{"formula": "tetragonal MnNiAgCd", "sg": "P4mm, tetragonal", "xc": "PBE", "remark": "doubtful", "density [g/cm³]": 8.707, "lattice constant c [Å]": 5.808}
{"formula": "CdHg2Te3", "sg": "Imm2", "case": "-2.4% biaxial strain in the (001) plane", "xc": "LDA", "energy relative to the unstrained cell [meV/atom]": 5.276, "mean in-plane stress, positive in tension [GPa]": -1.068}
{"formula": "trigonal ZrSnSSe₃", "sg": "P3m1, trigonal", "case": "(0001) plane strained biaxially by +1.2%", "xc": "r²SCAN+rVV10", "hole mass (harmonic mean over directions) [m_e]": 0.700, "energy relative to the unstrained cell [meV/atom]": 3.321, "mean in-plane stress, positive in tension [GPa]": 1.701}
{"formula": "monoclinic WMoO₆", "sg": "P2₁/m, monoclinic", "xc": "PBE", "mean electron effective mass [electron masses]": 0.50}
{"formula": "orthorhombic NaCs₃H₄", "sg": "Pmmm, orthorhombic", "xc": "r²SCAN", "mean electron effective mass [electron masses]": 0.49}
{"formula": "GeBiSbS₄", "case": "nanosheet, biaxial strain ε_∥ = +2%", "xc": "PBE", "remark": "doubtful", "ionization potential [eV]": 5.84}
{"formula": "trigonal In₃GaAl₂Sb₆", "sg": "P3m1, trigonal", "xc": "PBEsol", "formation energy [eV per atom]": -0.08}
{"formula": "monoclinic Ag₃Cu₃Sn₂", "sg": "Pm, monoclinic", "case": "+2% strain applied along the [001] axis", "xc": "PBEsol", "calculated band gap [eV]": 0.00}